| Crystal | Space group | Case | Functional | Remark | E_f [eV/atom] |
|---|---|---|---|---|---|
| ZrHfN2 | No. 12 | - | r2SCAN meta-GGA | - | -1.96 |
| Ir3RuSi8 | No. 65 | - | PET-OMat-S (machine-learned potential) | - | -0.46 |
| Ag3Na3Li2Se4 | No. 8 | - | MACE-MPA-0 (machine-learned potential) | - | -0.69 |
| Fe2Mn2N | No. 65 | - | PET-OMat-S (machine-learned potential) | - | -0.10 |
| HfSiC2 | No. 186 | - | GGA-PBE | - | -0.06 |
| Nb2LiKO6 | No. 160 | R3m ordering, 70% unlike pairs | r2SCAN meta-GGA | - | -2.50 |
| Mn2RuCo | Pmmm | - | DFT-LDA | - | 0.28 |
| NbCs2F6 | No. 164 | - | GGA-PBE | doubtful: it includes the strain energy of another functional's geometry | -2.98 |
| cubic caesium germanium iodide | - | - | GGA-PBE | doubtful: it includes the strain energy of another functional's geometry | -0.95 |
| PbHg2S2Se | No. 119 | - | PBE+D3(BJ) | - | -0.25 |
| SnGePbSiO8 | No. 44 | - | SevenNet-l3i5 (machine-learned potential) | - | -1.54 |
| SnZr2HfO8 | No. 82 | - | GGA-PBE | doubtful: it includes the strain energy of another functional's geometry | -2.96 |